DFT results

At the PBEsol level, perovskite CaPdH₃ shows a theoretical density of 4.997 g/cm³, a mean NN distance of 1.991 Å, an a of 3.676 Å and an average Pd-site bond length (6 nearest neighbors) of 1.838 Å.

At the PBE level, Nb2WHfO8 (space group C2/m) shows a theoretical density of 7.746 g/cm³, a mean NN distance of 2.027 Å, an a of 9.881 Å, a b-axis lattice constant of 5.960 Å, a lattice constant c of 4.922 Å and a conventional unit cell angle β of 90.39 degrees.

According to PBEsol, filled skutterudite LaFe₄P₁₂ (-1% biaxial strain in the (001) plane) has a theoretical density of 5.333 g/cm³, a mean NN distance of 2.253 Å, a d_min(Fe–first shell) of 2.205 Å, a longest center-to-vertex distance in the Fe coordination polyhedron of 2.222 Å and an ε⊥ (normal to the (001) plane) of 0.467 %. In the lab, unstrained LaFe4P12 (Im-3) shows a density of 5.08 g/cm³ (X-ray density, X-ray diffraction).

At the PBEsol level, In7Sb5As2 (space group R3m) shows a theoretical density of 5.652 g/cm³, a mean NN distance of 2.748 Å, an a of 4.531 Å, a lattice constant c of 77.45 Å and an average Sb-site bond length (4 nearest neighbors) of 2.803 Å.